Calculated properties

Formula & Symmetry & Theory & Net moment [μB per atom] \\
\hline
orthorhombic CoNbB$_{4}$ & Cmmm & DFT (PBEsol) & 0.00 \\
rhombohedral Zr$_{7}$N$_{6}$H$_{2}$ & R$\bar{3}$m & DFT (r2SCAN) & 0.00 \\
orthorhombic Sr$_{2}$SiS$_{4}$ & Fddd & r2SCAN+rVV10 & 0.00 \\
Al2SeS2 & R3m & HSE06+D3 & 0.00 \\
Pb2Ge3Te5 & R3m & r2SCAN+rVV10 & 0.00 \\
cubic Ru$_{3}$ThC & Pm$\bar{3}$m & r2SCAN+rVV10 & 0.00 \\
monoclinic Nb$_{2}$SrN$_{4}$ & P2$_{1}$/c & hybrid DFT (HSE06) & 0.00 \\
hexagonal MoIn$_{2}$S$_{2}$ & P6$_{3}$/mmc & vdW-DF-cx & 0.00 \\
rhombohedral SnRhRu$_{3}$Sc$_{3}$ & R$\bar{3}$m & DFT (r2SCAN) & 0.00 \\
trigonal BiSbAs$_{2}$ & P3m1 & r2SCAN+rVV10 & 0.00 \\
monoclinic Mo$_{2}$VCa$_{2}$RbCs$_{2}$O$_{12}$ & C2/c & DFT (r2SCAN) & 0.00 \\
hexagonal AlTi$_{2}$B$_{6}$ & P6/mmm & r2SCAN+rVV10 & 0.00 \\